First-principles data

[HSE06] polar orthorhombic hafnium oxide (space group Pca2_1, orthorhombic), C on the O site (CO), on the O site with 4 Hf neighbours at a mean 2.18 Å, net spin 1 μB at charge +5 and 0 μB at charge +4 (remark: it has rearranged away from the named sites; one charge is never the lowest (negative U); an unsure charge correction; a lower structure may be missing; such values missed their lab check): relaxation energy (charge +5, from the geometry of charge +4) = 1.56 eV, Huang Rhys factor (charge +5, from the geometry of charge +4) = 35, effective phonon energy (charge +5, along the +5/+4 configuration coordinate) = 40 meV, relaxation energy (charge +4, from the geometry of charge +5) = 1.67 eV, Huang Rhys factor (charge +4, from the geometry of charge +5) = 35, effective phonon energy (charge +4, along the +5/+4 configuration coordinate) = 44 meV
[ωB97X-D3(BJ)] the transition state of the gas-phase insertion TiI4 + GeH2 → Ti(GeH2I)I3, singlet path, step 2 of 2: Ti-I distance (bond that the reaction breaks) = 3.72 Å, Ti-I Mayer bond order (bond that the reaction breaks) = 0.13, Ti-Ge distance (bond that the reaction forms) = 2.51 Å, Ti-Ge Mayer bond order (bond that the reaction forms) = 0.92, Ge-I distance (bond that the reaction forms) = 2.51 Å, Ge-I Mayer bond order (bond that the reaction forms) = 0.99